At the r2SCAN meta-GGA level, TlRa2TaO6 [Fm-3m] shows a ρ of 10.04 g cm⁻³, a decomposition energy (negative if stable) of -59 meV/atom and an E_coh per atom of 5.61 eV per atom. According to r²SCAN+rVV10, the thorium platinum arsenide Th₃Pt₃As₄ [I-43d, cubic] has a ρ of 12.09 g cm⁻³, a decomposition energy (negative if stable) of -25 meV/atom and an E_coh per atom of 6.28 eV per atom. According to r2SCAN meta-GGA, NiCo₄TiHf₂B₂ [P4/mbm, tetragonal] has a ρ of 10.17 g cm⁻³, a decomposition energy (negative if stable) of 43 meV/atom, an E_coh per atom of 5.85 eV per atom and a density of states at the Fermi energy of 0.41 per eV per atom. According to r2SCAN meta-GGA, the hafnium titanium phosphide Hf₇Ti₂P [Cmcm, orthorhombic] (no spin) has a ρ of 11.34 g cm⁻³, an E_coh per atom of 6.01 eV per atom and a density of states at the Fermi energy of 1.169 per eV per atom.